DFT results

Rb5CuBiAs (R3m); SevenNet-l3i5 (machine-learned potential); average volume per atom: 39.8 Å3/atom
Mg8Ag6AlSn (I4/mmm); HSE; theoretical Eg: 0.00 eV
LuFeGe2 (Cmcm); MACE-MPA-0 (machine-learned potential); average volume per atom: 18.0 Å3/atom
cubic caesium lead bromide (Pm-3m); PET-MAD-S 1.6 (machine-learned potential); aggregate compressional wave velocity VP: 2.598 km/s; speed of sound (shear waves, polycrystal): 1.347 km/s; Debye temperature from elastic constants: 129.3 K